| compound | space group | functional | hole effective mass in the ab plane [m₀] | hole effective mass along c [m₀] |
|---|---|---|---|---|
| SrPa2Se6 | P-31m | r2SCAN+rVV10 | 2.3 | 1.1 |